First-principles data

## PbLa2N [P4/nmm]
LDA results
density: 7.95 g/cm³
energy above competing phases: 44 meV/atom
states at Fermi level: 0.81 per eV per atom

## hexagonal PbPt
linear response in r²SCAN results
electron-phonon coupling λ in r2SCAN: 0.74

## Nb4ZnSe8 [F-43m], start: r²SCAN, carriers: electrons
G₀W₀@r²SCAN results
electron mass by G0W0, in the lightest direction: 1.85 mₑ
electron mass by G0W0, in the heaviest direction: 1.85 mₑ
assured density-of-states mass of the electrons by G0W0: 3.40 mₑ
complexity factor of the electrons by G0W0: 2.5
assured complexity factor of the electrons by G0W0: 2.5

## MnKTe3 [P-1]
r²SCAN+rVV10 results
magnetic moment: 0.00 μB/atom